DFT results

r2SCAN run on SrTh(CN₂)₃ (space group R3) finished: electrons per atom (filled shells, Th 6d) = 1.6, band centre from the valence band top (filled shells, Th 6d) = -3.93 eV, electrons per atom (filled shells, Th 5f) = 0.6, band centre from the valence band top (filled shells, Th 5f) = -2.17 eV, electrons per atom (filled shells, C 2p) = 1.9, band centre from the valence band top (filled shells, C 2p) = -4.31 eV
r2SCAN run on Sc₆CrRh₅ (space group Immm) finished: electrons per atom (filled shells, Sc 3d) = 1.8, band centre from the Fermi level (filled shells, Sc 3d) = -2.57 eV, electrons per atom (filled shells, Cr 3d) = 4.9, band centre from the Fermi level (filled shells, Cr 3d) = -2.45 eV, electrons per atom (filled shells, Rh 4d) = 8.4, band centre from the Fermi level (filled shells, Rh 4d) = -2.96 eV